Simulation summary

compound; theory; common logarithm of the specific contact resistance ρc in Ω·cm²
Se for Si in the film (site 3, with 6 Ti and 1 Si as neighbours) at a contact of amorphous Ti0.50Si0.50 on Si, wide sample 8; a tunnelling model on r²SCAN (VASP, relaxed); -9.13
Si₀.₅Ge₀.₅/amorphous Ti₀.₅₀(Si,Ge)0.50 interface (sample 11) with Sb in place of Si at site 2 of layer 1 (neighboring atoms: 2 Ge and 2 Si); a tunnelling model on HSE06 with spin–orbit coupling; -9.19
substitutional Sn on Si site 1 (3 Ge and 1 Si neighbours) in plane 2 of the a-Ti₀.₅₀(Si,Ge)0.50/Si₀.₅Ge₀.₅ contact (wide sample 1); a tunnelling model on HSE06 with spin–orbit coupling; -8.59
silicon contacted by amorphous Ti₀.₅₀Si₀.₅₀ (sample 10) with P in place of Si at site 1 of plane 5 (4 neighboring Si atoms); a tunnelling model on r²SCAN (VASP, relaxed); -9.59
P for Si in the film (site 10, with 7 Ni and 2 Si as neighbours) at a contact of amorphous Ni0.50Si0.50 on Si, sample 3; a tunnelling model on HSE06 with spin–orbit coupling; -8.47
arsenic impurity in a cavity of the amorphous Ti₀.₅₀Si₀.₅₀ overlayer at its contact with the silicon substrate (site 3, neighbouring 2 Ti and 6 Si, sample 6); a tunnelling model on r²SCAN (VASP, unrelaxed); -9.33
Sn for Si in the film (site 2, with 5 Ti and 2 Si as neighbours) at a contact of amorphous Ti0.50Si0.50 on Si, sample 4; a tunnelling model on r²SCAN (VASP, relaxed, force limit: 0.01, spin orbit: False); -9.38
amorphous Ti₀.₅₀Si₀.₅₀ contact on Si (wide sample 10) with In in place of the Si atom at site 10 in the film (adjacent to 4 Ti and 3 Si); a tunnelling model on HSE06 with spin–orbit coupling; -8.51
silicon contacted by amorphous Ti₀.₅₀Si₀.₅₀ (sample 1) with Ga in place of Si at site 2 of plane 5 (4 neighboring Si atoms); a tunnelling model on HSE06 with spin–orbit coupling; -9.18
amorphous Ti₀.₅₀Si₀.₅₀ contact on Si (wide sample 1) with S in place of the Si atom at site 1 in the film (adjacent to 4 Ti and 3 Si); a tunnelling model on HSE06 with spin–orbit coupling; -9.19
Ga for Si in plane 4 (site 1, with 1 Ge and 3 Si as neighbours) at a contact of amorphous Ti0.33(Si,Ge)0.67 on Si0.5Ge0.5, sample 4; a tunnelling model on r²SCAN (VASP, unrelaxed); -9.37
wide sample 3 of the a-Ti₀.₅₀(Si,Ge)0.50/Si₀.₅Ge₀.₅ contact stack with As in place of Si in the film (site 7, coordination shell of 7 Ti, 2 Ge and 1 Si); a tunnelling model on r²SCAN (VASP, relaxed); -9.00